{"formula": "C6H4O4N2", "sg": "P2_1/c", "xc": "DFT-HSE06", "theoretical energy gap [eV]": 3.5}